When MnTcO3 (R32, rhombohedral) is calculated with r²SCAN+U, the volume per atom is 11.3 A^3/atom.